| Crystal | Symmetry | System | Theory | Remark | Result |
|---|---|---|---|---|---|
| orthorhombic CdPb3S6Sn2 | Cmmm | +1.5% biaxial strain in the (100) plane | DFT-r2SCAN | doubtful: the average over energy may be far from the value at the Fermi level itself, and can even change the other way | density of states within about 0.4 eV of the Fermi level 0.023 states/eV per atom |
| monoclinic ordered Sn0.5Ge0.5Si2N4 | Pm | -2.4% uniaxial strain along [100] | PBE+D3 | - | hole mass (harmonic mean over directions) 1.458 m_e |